DFT results

We ran PET-OMat-S (machine-learned potential) on the (010) surface plane of AlBN₂ (Pmc2₁) (5.0 Å thick film) and found that its surface energy is 1.51 J/m².
When In₃P₂As (Cm) is calculated with rSCAN (remark: doubtful: it includes the strain energy of another functional's geometry), the energy of formation is -0.36 eV per atom.
We ran PET-OMAD-S (machine-learned potential) on PbSnGe₂ (P3m1) and found that its volume is 30.1 Å³ per atom.
When the (110) surface plane of MgLiAs (F4̄3m) (6.6 Å thick film) is calculated with HSE06@PBE, the ionization potential is 4.99 eV.
We ran r²SCAN on the (101) surface plane of CuAl2-type NiZr₂ (8.0 Å thick film) and found that its surface energy is 1.86 J/m².
When indium on the titanium site (next to 3 S and 3 Se) in SnTiS₃Se (P3m1) (substituted fraction x = 1/6) is calculated with rVV10, the substitution energy is 2.86 eV.
We ran PET-OMat-S (machine-learned potential) on SnTi₂ZrS₈ (P2) (remark: doubtful: it includes the strain energy of another functional's geometry) and found that its energy of formation is -1.06 eV per atom.
When arsenic on the sulfur site in corderoite (Hg₃S₂Cl₂) (I2₁3) (substituted fraction x = 1/8) is calculated with r2SCAN+D3(BJ), the net spin moment of the cell is 1 μB and the largest spin moment on one atom is 0.309 μB.
We ran GGA-PBEsol on the (110) surface plane of tin monophosphide (SnP) (I4mm) (5.4 Å thick film) and found that its surface energy is 0.48 J/m².
When RbHInBP2O9 (P-1) is calculated with GGA-PBE, the energy of formation is -2.12 eV per atom.
We ran GGA-PBEsol on a neutral vacancy on the oxygen sublattice (4-fold site) in AlInO₃ (P6₃/mmc) (periodic cell with 40 atoms) and found that its largest shift of a host atom is 0.175 Å.
We ran WC on the (110) surface plane of MnV (Pm3̄m) (10.2 Å thick film) (remark: doubtful: it includes the strain energy of another functional's geometry) and found that its surface energy is 3.41 J/m².
We ran GGA-PBEsol on the (110) surface plane of Al₂CuCo (P4/mmm) (6.1 Å thick film) and found that its mean distance to the nearest neighbour is 2.448 Å, its distance between the film's outermost nuclei is 4.194 Å and its shortest distance between two atoms is 2.369 Å.
When ZnCd₄Se₅ (Cm) is calculated with PW91, the mean electron mass is 0.06 electron masses.
We ran MACE-MPA-0+D3(BJ) (machine-learned potential) on a sheet of Bi4Sb2Te9 (C2/m) (1 layer) and found that its cleavage energy is 0.49 J/m².
When a neutral vacancy on the silicon sublattice (site 1 of 2) in ZnMgSi₂N₄ (Pc) (periodic cell with 32 atoms) is calculated with r2SCAN+D3(BJ)-ATM, the net spin moment of the cell is 4 μB and the largest spin moment on one atom is 0.565 μB.